DFT results

Formula & System & Functional & Remark & Segregation energy from an interstitial site in bulk RhAl (negative if bound) (most stable site) [eV] \\
\hline
interstitial C at the Σ3 (112)[1-10] symmetric tilt grain boundary in CsCl-type RhAl & one solute atom per 0.87 nm² & RPBE & not checked against measurements & -1.82 \\